With r²SCAN, we obtain for an O atom (bonded to 3 Ga; 1.69 Å from the defect) at an O vacancy (charge +2; the missing O was bonded to 2 Ga and 1 Zn; nearest metals Ga at 1.6 Å, Ga at 2.4 Å, Zn at 2.8 Å, Ga at 3.4 Å and Ga at 3.6 Å) in amorphous gallium zinc oxide with an atomic Ga:Zn ratio of 5:1 (remark: not checked against measurements; a learned potential made the glass; without the cell's charged background, about 0.2 eV higher per unit of positive charge; with the core hole its sign may differ) an initial-state ΔBE(O 1s) vs. the O mean in the defect-free film of 0.38 eV and a defect-induced initial-state shift in the O 1s binding energy of the same atom of 0.41 eV.

With HSE06 on r2SCAN geometries, we obtain for Cu on Al's site at the Al core of the 30° Shockley partial in AlAs (space group F-43m) (Burgers vector 1/6⟨112⟩, line along ⟨110⟩, glide plane (111), core structure: glide set, with its core atoms paired along the line, one defect per 16.1 Å of line) (remark: not checked against measurements) an equilibrium charge state q at the dislocation core for E_F = E_VBM + E_g/2 of 0.00 e, a lowest-formation-energy charge state in the bulk crystal, E_F at midgap of -1 e, a (+2/0) transition level above the bulk valence band maximum for the defect at the dislocation core of 0.92 eV, a (+1/0) transition level above the bulk valence band maximum for the defect in bulk material of 0.08 eV, a (0/-1) transition level above the bulk valence band maximum for the defect in bulk material of 0.47 eV and a (-1/-2) transition level above the bulk valence band maximum for the defect in bulk material of 1.05 eV.

Calculations on the surface step SiClN(C(CH3)(NCH3))(CH3)* → SiN(C(CH3)(NCH3))(CH3)* + Cl* on the Ni/Si-terminated NiSi(010) surface (axes b < a < c) with harmonic transition-state theory on optB88-vdW//rev-vdW-DF2 (remark: the same calculation in rev-vdW-DF2 missed its lab check on barriers) yield a lg(k_fwd/s⁻¹) at 200 °C of 8.7, a lg(k_fwd/s⁻¹) at 300 °C of 9.6, a lg(k_fwd/s⁻¹) at 400 °C of 10.2 and a log10 of the reverse rate constant in s⁻¹ at 300 °C, per site at unit coverages of 8.8.

With r2SCAN+rVV10, we obtain for one B atom on free-standing monolayer 1H-MoS2 with O in place of one S of the upper face (remark: barely checked against measurements; a lower state that displaces an atom of the sheet isn't counted) an E_b (most stable site, vs. free atom, positive when bound) of 3.08 eV and an energy relative to an adatom on the pristine sheet, at its deepest site of -0.29 eV.

Calculations on the dissociation of adsorbed SiF2I into adsorbed SiF2 and I on the Si/Ti-terminated Ti5Si3(0001) surface with optB88-vdW//rev-vdW-DF2 (remark: not checked against measurements; the program warned about an electronic state) yield an energy of reaction with all species adsorbed separately of -1.35 eV.

With HSE06, we obtain for Al on Mg's site next to B on Mg's site in MgO (space group Fm-3m) (charge +1, spin 1/2, about Cs symmetry, nucleus: B with 3 O at 1.53 Å and 3 Mg at 2.53 Å, part of the defect and with the most spin) (remark: in a test radical the isotropic part was over 25% off the all-electron value) a smallest-magnitude principal value of the ¹¹B hyperfine tensor of 617 MHz, a principal ¹¹B hyperfine coupling constant with the second-largest absolute value of 617 MHz, a ¹¹B principal hyperfine component A_zz (largest in magnitude) of 732 MHz and a core spin-polarisation contribution to the ¹¹B Fermi contact term of -35.7 MHz.

Calculations on the Si–W complex (Si_Hf–W_Hf) in baddeleyite-type HfO2 (net spin 2 μB at charge 0 and 1 μB at charge -1, in a metastable form at charge -1) with r²SCAN (remark: the host also self-traps holes; such values missed their lab check) yield a luminescence band width at 0 K for capture of a hole by the defect with charge -1 of 0.47 eV.

With ωB97M-V/SMD//B3LYP-D4, we obtain for cleavage of Si-O in Si(OH)3-OC2H5 (cluster model for deposited SiO2) by H3PO4, in water (3 further explicit waters, etchant at 1 mol/L, associative path) (remark: this method missed its lab check; the change with temperature is unreliable) a ΔG‡ at 80 °C (maximum rise in G from the reactants or any prior minimum) of 76.4 kJ mol⁻¹, a common logarithm of the transition-state theory (TST) rate per bond per second in 1 molar etchant at 80 °C of 1.6, a ΔG‡ at 160 °C (maximum rise in G from the reactants or any prior minimum) of 94.9 kJ mol⁻¹ and a common logarithm of the transition-state theory (TST) rate per bond per second in 1 molar etchant at 160 °C of 1.5.